Simulation summary

Compound & Space group & Method & Average of the 2 shortest interatomic distances from the Ta site [angstrom] \\
\hline
monoclinic Hf3Ta2Co2 & No. 12 & PBEsol & 2.560 \\